Calculated properties

Calculations on a surface O atom (bonded to 3 Zr, and to Zr of the adsorbate; 1.9 Å below the adsorbate-free surface's top heavy atom) beside the adsorbed product of the step O-H* + (O)2Zr(NMe2)2* → (O)3Zr(NMe2)* + HNMe2 (earlier: Zr(NMe2)4 binds at O-H and loses NMe2 as HNMe2, then the grafted group loses NMe2 as HNMe2 to another O-H) on hydroxylated monoclinic ZrO₂(1̄11) surface (4.5 bridging OH/nm²) (θ = 0.75 nm⁻²) with r²SCAN on r²SCAN+rVV10 geometries (remark: the product may have lower forms) yield an atoms-in-molecules (AIM) charge on O in the ground state of -1.33 e and an O Bader charge (core-hole state, incl. hole charge) of -0.83 e.
With r²SCAN on r²SCAN+rVV10 geometries, we obtain for a surface O atom (bonded to 2 Hf, and to Hf of the adsorbate; 1.5 Å below the adsorbate-free surface's top heavy atom) beside the adsorbed product of the step O-H* + O-Hf(C5H5)(NMe2)2* → (O)2Hf(C5H5)(NMe2)* + HNMe2 (earlier: HfCp(NMe2)3 binds at O-H and loses NMe2 as HNMe2) on amorphous HfO₂ with 6.7 OH groups/nm² (θ = 0.84 nm⁻²) (remark: one small patch, and a learned potential made the glass; the product may have lower forms) an atoms-in-molecules (AIM) charge on O in the ground state of -1.31 e and an O Bader charge (core-hole state, incl. hole charge) of -0.79 e.
With r²SCAN on r²SCAN+rVV10 geometries, we obtain for a surface O atom (bonded to H and 2 La; accepting an H bond from O; 0.2 Å above the adsorbate-free surface's top heavy atom) beside intact adsorbed MeOH on hexagonal La₂O₃(0001) hydroxylated to 10.0 OH groups/nm² (θ = 0.83 nm⁻²) (remark: one of several forms of this termination; the surface is metastable, as it has a lower form; a bond of the surface opens) an atoms-in-molecules (AIM) charge on O in the ground state of -1.36 e.
Calculations on an O atom (in CHCoO2; bonded to C and Co; one of 2 alike) of the adsorbed product of the step O-Co(C5H5)* + HCOOH → O-Co(O2CH)* + CpH (earlier: CoCp2 binds at O-H and loses Cp as CpH) on OH-terminated α-cristobalite SiO₂(101) bearing 4.9 single Si–OH groups per square nanometer (θ = 0.61 nm⁻²) with r²SCAN on r²SCAN+rVV10 geometries (remark: the product may have lower forms) yield an atoms-in-molecules (AIM) charge on O in the ground state of -1.20 e, an O Bader charge (core-hole state, incl. hole charge) of -0.68 e, a number of electrons gained by the adsorbate on core-hole formation from Bader analysis, which overestimates the charge transfer of 0.20 and a difference between the highest and lowest initial-state O 1s shifts of like atoms of 0.10 eV.
With r²SCAN on r²SCAN+rVV10 geometries, we obtain for an O atom (bonded to H and O; donating an H bond to F) of intact adsorbed H2O2 on amorphous Al₂O₃ with 7.2 F atoms/nm² (θ = 0.90 nm⁻²) (remark: one small patch, and a learned potential made the glass; the surface is metastable, as it has a lower form; a bond of the surface opens; less sure, as electrons probably drifted into a level that the hole pulls down) an O Bader charge (core-hole state, incl. hole charge) of -0.29 e and a number of electrons gained by the adsorbate on core-hole formation from Bader analysis, which overestimates the charge transfer of 0.24.
Calculations on an O atom (bonded to H and O, and to Si of the surface) of intact adsorbed H2O2 on bare β-Si3N4(0001) (coverage 0.67 per nm²) with r²SCAN on r²SCAN+rVV10 geometries (remark: the surface is metastable, as it has a lower form; at best metastable, as a reacted form is lower; less sure, as electrons probably drifted into a level that the hole pulls down) yield an O Bader charge (core-hole state, incl. hole charge) of -0.63 e and a number of electrons gained by the adsorbate on core-hole formation from Bader analysis, which overestimates the charge transfer of 0.46.